DFT results

rev-vdW-DF2 gives Ti(NH3)Cl3* on N/Ti-terminated TiN(100) a shortest bond from adsorbate Ti to surface N of 1.94 Å, a shortest bond from adsorbate Ti to surface Ti of 2.98 Å, a shortest bond from adsorbate Cl to surface Ti of 2.52 Å, a longest Ti-Cl bond length within the adsorbate of 2.38 Å, a Ti-N bond length within the adsorbate of 2.33 Å and a longest N-H bond length within the adsorbate of 1.04 Å.